non-crystalline Ga-Zn oxide of metal composition Ga:Zn = 1:5, Zn atom (bonded to 4 O; 3.04 Å from the defect) at interstitial H (charge -1; as H on metal; nearest metals Zn at 1.6 Å, Zn at 1.8 Å, Zn at 3.0 Å, Zn at 3.0 Å and Zn at 3.2 Å); HSE06 on r2SCAN geometries (remark: such values missed their lab check; a learned potential made the glass; usually not the lowest form at this charge); C_Q(⁶⁷Zn): 33.3 MHz
non-crystalline In-Zn oxide of metal composition In:Zn = 1:2, Zn atom (bonded to 4 O; 3.75 Å from the defect) at an O vacancy holding one H (charge -1; as H on metal; the missing O was bonded to 1 In and 3 Zn; nearest metals Zn at 1.9 Å, Zn at 2.1 Å, In at 2.3 Å, Zn at 2.4 Å and Zn at 2.8 Å); LAK on r2SCAN geometries (remark: such values missed their lab check; a learned potential made the glass; it may ionize in a larger cell; metals trap two of the electrons, and in HSE06 such forms are almost never as stable as charge +1); C_Q(⁶⁷Zn): -15.3 MHz